When F on the O site next to Ge on the Zr site (F$_{O}$–Ge$_{Zr}$) in monoclinic ZrO$_2$ (P2$_1$/c) (charge 0, spin 1/2, on the O site with 3 Zr at a mean 2.09 Å, about C1 symmetry, nucleus: O with 1 Ge at 1.89 Å and 3 Zr at 2.18 to 2.32 Å, 1.89 Å from the atom with the most spin) is calculated with hybrid DFT (HSE06) (remark: this charge is never the stable one), the PAW-sphere p spin population of the atom is 0.034 electrons.

When Hf on the Al site (Hf$_{Al}$) in theta-Al$_2$O$_3$ (charge 0, spin 1/2, on the Al site with 6 O at a mean 1.93 Å, about Cs symmetry, nucleus: O with 2 Al at 1.76 to 1.81 Å and 1 Hf at 2.04 Å, 2.04 Å from the atom with the most spin, mean of 2 alike) is calculated with hybrid DFT (HSE06), the PAW-sphere p spin population of the atom is 0.026 electrons.

We ran hybrid DFT (HSE06) on Sc on the Hf site next to an O vacancy (Sc$_{Hf}$–V$_{O}$) in o-HfO$_2$ (Pca2$_1$) (charge +2, spin 1/2, on the O site with 3 Hf at a mean 2.10 Å, about C1 symmetry, nucleus: O with 2 Hf at 2.15 to 2.24 Å and 1 Sc at 2.26 Å, with the most spin) (remark: the electron may be partly the host's own) and found that its PAW-sphere p spin population of the atom is 0.653 electrons.

We ran hybrid DFT (HSE06) on Y on the Al site (Y$_{Al}$) in Al1 N1 (charge +1, spin 1/2, about Cs symmetry, nucleus: N with 4 Al at 1.85 to 1.91 Å, 2.78 Å from the atom with the most spin, mean of 2 alike) and found that its PAW-sphere p spin population of the atom is 0.051 electrons.

When Cr on the Ti site (Cr$_{Ti}$) in rutile TiO$_2$ (charge 0, spin 1, about C2 symmetry, nucleus: O with 2 Ti at 1.90 to 1.91 Å and 1 Cr at 2.08 Å, 2.08 Å from the atom with the most spin) is calculated with hybrid DFT (HSE06), the PAW-sphere p spin population of the atom is -0.011 electrons.